compound  symmetry  functional  site magnetic moment (max.) [μ_B]  volume magnetization μ0M [T]  magnitude of the spin polarization at the Fermi level [%]  ferromagnetic stabilization energy relative to the lowest competing magnetic order [meV per magnetic atom]
Ba2LaCu3O6  P4/mmm  r²SCAN  0.50  0.00  0.0  -59